| Crystal | Symmetry | Case | Theory | Remark | ⟨τ$_{ph}$-def⁻¹⟩ at 0.5 THz [ns⁻¹] | ⟨τ$_{ph}$-def⁻¹⟩ at 1 THz [ns⁻¹] | ⟨τ$_{ph}$-def⁻¹⟩ at 1.5 THz [ns⁻¹] | ⟨τ$_{ph}$-def⁻¹⟩ at 2 THz [ns⁻¹] | ⟨τ$_{ph}$-def⁻¹⟩ at 3 THz [ns⁻¹] | ⟨τ$_{ph}$-def⁻¹⟩ at 4 THz [ns⁻¹] |
|---|---|---|---|---|---|---|---|---|---|---|
| zinc-blende GaAs | F-43m, cubic | P on the Ga site, neutral, 1e20 defects/cm³ | HSE06 (partly with r2SCAN force constants) + T-matrix and Boltzmann transport | the same calculation in r2SCAN missed its lab check; from a small supercell, whose images affect the defect strongly; the force constants are rough | 1.3 | 64 | 290 | 110 | 51 | 25 |